DFT results

formula & symmetry & system & measured & theory & remark & result \\
\hline
Sr4BiTe2Br & I4/mmm & - & - & r2SCAN & - & atomic volume 37.5 Å3/atom \\
cobalt monoboride (CoB) & Pnma & +0.8% biaxial strain in the (001) plane & unstrained CoB (Pnma): band gap 0 eV (a metal, no gap) & LDA & - & theoretical band gap 0.00 eV \\
TaSc2Ru3 & P4/mmm & on the lattice of TaTi2Ru3 & - & HSE06 & without LO-TO splitting & maximum zone-center phonon frequency (no LO-TO splitting) 376 cm-1 \\
HfSnS2Te2 & P3m1 & - & - & HSE06+D3(BJ) & without LO-TO splitting & maximum zone-center phonon frequency (no LO-TO splitting) 318 cm-1 \\
ordered Ca0.5Sr0.5I0.5Cl1.5 & R3m & - & - & PBEsol & - & formation energy -2.31 eV/atom \\
ZrMoNbN3 & P3m1 & - & - & PBEsol & - & elastic stiffness constant C33 424.9 GPa; elastic stiffness constant C44 197.9 GPa; isotropic Poisson ratio (VRH) 0.334; polycrystalline P-wave velocity 7.537 km/s; polycrystalline transverse sound velocity 3.767 km/s; Debye temperature Θ_D from the average sound velocity 571.4 K \\
AgCuHgGeSe4 & I-4 & - & - & HSE06 & - & electron effective mass m* 0.05 m0 \\
CsNa2I3 & P-3m1 & - & - & PBEsol & - & ε(0) 6.9 \\
CsInMo2O8 & P-3m1 & - & - & HSE06 & - & min. optical phonon freq. at Γ (imag. as negative) 16.01 cm-1 \\
Ca2AlBiO6 & I4/m & - & - & SevenNet-0 (machine-learned potential) & - & min. optical phonon freq. at Γ (imag. as negative) -152.3 cm-1 \\
CdHg2SnTe4 & I-4 & on the lattice of CdHg2ZnTe4 & - & PBEsol & - & theoretical band gap 0.00 eV \\
Ag2ZnGeSeTe3 & Cm & on the lattice of Ag2CdGeSeTe3 & - & r2SCAN & - & min. optical phonon freq. at Γ (imag. as negative) 37.14 cm-1 \\
LaYIr2Al & C2 & - & - & PBEsol & - & cell length b 8.650 Å; lattice constant c 4.122 Å; ρ 10.28 g cm⁻³; average distance from each atom to its closest neighbor 2.727 Å; avg. distance from Y to its 15 NNs 3.305 Å \\
Ag5Sn & P2/m & - & - & PET-OMAD-S (machine-learned potential) & - & atomic volume 17.6 Å3/atom \\
ordered TiSi0.5Ge0.5O4 & I-4m2 & - & - & HISS & - & theoretical direct gap E_g,dir 5.347 eV; isotropic shear modulus μ (Hill approximation) 90.33 GPa; Young's modulus E in the Hill approximation 243.4 GPa; elastic stiffness constant C11 408.0 GPa; elastic stiffness constant C12 178.3 GPa; elastic stiffness constant C13 198.4 GPa \\
ordered SnSi0.5Ge0.5Se3 & P21 & - & - & rVV10 & - & hole effective mass m_h* harmonically averaged over directions 1.058 m0; isotropic shear modulus μ (Hill approximation) 14.11 GPa; Young's modulus E in the Hill approximation 35.54 GPa; highest Γ-point phonon frequency of the simulation cell 405.2 cm-1; energy relative to the composition-weighted average of SnGeSe3 and SnSiSe3 in their P21/c forms -0.014 meV/atom; isotropic Poisson ratio (VRH) 0.259 \\
SrMg2As2O8 & R-3 & - & - & r2SCAN+D3(BJ) & - & min. optical phonon freq. at Γ (imag. as negative) 74.48 cm-1; ⟨ε_∞⟩ 3.043; isotropically averaged refractive index n(λ → ∞) 1.744; birefringence (n_e − n_o) -0.015 \\
Sn2PbTe3 & P6322 & - & - & HSE06 & - & theoretical band gap 0.00 eV \\
BaRhSbO6 & P312 & - & - & SevenNet-0+D3(BJ) (machine-learned potential) & - & bulk modulus B_0 85 GPa \\
As3P & P-3m1 & - & - & RPA@r2SCAN & - & mixing energy relative to P and As in the P-3m1 structure 18.34 meV/atom \\
Ga4Al3As7 & R3m & - & - & PBEsol & - & min. optical phonon freq. at Γ (imag. as negative) 35.55 cm-1 \\
PdCuAl2 & Fm-3m & - & - & r2SCAN & - & elastic stiffness constant C44 101.2 GPa; isotropic Poisson ratio (VRH) 0.346 \\
Tl2In3Br3I2 & C2/m & - & - & PET-OMAD-S (machine-learned potential) & - & polycrystalline transverse sound velocity 0.962 km/s; Debye temperature Θ_D from the average sound velocity 96.91 K \\
Na4BaSb2 & R-3m & on the lattice of Na4BaAs2 & - & GW (G0W0@PBEsol) & - & theoretical band gap 1.68 eV \\
SrIn4 & I4/mmm & - & - & TASK & - & DOS within ~0.2 eV of E_F 0.195 states/eV per atom \\
Rb2PdH6 & Fm-3m & - & - & r2SCAN & - & theoretical band gap 3.84 eV \\
copper indium diselenide (CuInSe2) & I-42m & - & CuInSe2 (I-42d): electron mass 0.09 m_e (n-type) & r2SCAN & - & electron effective mass m* 0.26 m0 \\
AgScSe2 & R-3m & - & - & LDA & - & atomic volume 20.5 Å3/atom \\
ordered PbS0.4Se0.4Te0.2 & R3m & -2% uniaxial strain along [0001] & - & r2SCAN+rVV10 & - & atomic volume 28.6 Å3/atom \\
Ti6Mn4CoPd & I4/mmm & - & - & PBEsol & - & DOS within ~0.4 eV of E_F 0.786 states/eV per atom; isotropic shear modulus μ (Hill approximation) 62.94 GPa; Young's modulus E in the Hill approximation 170.5 GPa; elastic stiffness constant C11 292.0 GPa; elastic stiffness constant C12 173.6 GPa; elastic stiffness constant C13 121.3 GPa \\
BaSe2S & Cc & - & - & RPA@r2SCAN & doubtful: it includes the strain energy of another functional's geometry & formation energy -1.12 eV/atom \\
gallium germanium telluride (GaGeTe) & C2/m & +0.75% uniaxial strain along [100] & - & rVV10 & doubtful: it relaxed to a cell whose proportions differ from the given one's by over 8% & min. optical phonon freq. at Γ (imag. as negative) 38.26 cm-1 \\